Calculated properties

When K2CuScCl6 in R3 is calculated with rev-vdW-DF2, the formation energy per atom is -1.86 eV per atom.